Simulation summary

A surface Ir atom (bonded to H and 9 Ir; level with the adsorbate-free surface's top heavy atom; one of 2 alike) beside reacted SiHMe3 (split into C3H9Si (on Ir) and H (on Ir)) on adsorbate-free Ir(111) (at a coverage of 0.98/nm²) was studied in r2SCAN ΔSCF on r2SCAN+rVV10 geometries (remark: its lab check passed, but had no case like this; other products may be lower), where its iridium 4f7/2 electron binding energy below the Fermi level after calibration against a single experimental peak equals 60.31 eV, its ΔEB(Ir 4f7/2) relative to the substrate line equals -0.50 eV, its initial-state term of ΔEB(Ir 4f7/2) relative to the substrate line equals -0.50 eV and its final-state relaxation term in BE(Ir 4f7/2) − BE(substrate Ir 4f7/2) equals 0.00 eV.